First-principles data

When Ru2NiAl3 (Cmmm, No. 65) is calculated with OFR2, the density of states within about 0.2 eV of the Fermi energy is 0.257 states/eV per atom.
We ran mBEEF on 2H-CuGaO2 and found that its relative energy E_rel (reference: R-3m structure) is 0.90 meV atom⁻¹.
We ran rSCAN on ZrPt2Cu (I4/mmm, No. 139) and found that its density of states within about 0.2 eV of the Fermi energy is 0.382 states/eV per atom and its mean Fermi velocity ⟨vF⟩ is 5.608 10⁵ m/s.
When LuBiO3 (R-3, No. 148) (at 8 GPa) is calculated with DFT (PBEsol), the average volume per atom is 13.6 Å³/atom.